At the CCSD(T)//ωB97X-D3(BJ) level, the gas-phase ion-pair dissociation e⁻ + HfH4 → HfH3⁺ + H⁻ + e⁻ (remark: not checked against measurements) shows a reaction threshold energy from thermochemistry at 0 K of 9.97 eV.